First-principles data

SiGe in P3m1 / GGA-PBE / hole conductivity effective mass (directional harmonic mean): 0.107 m₀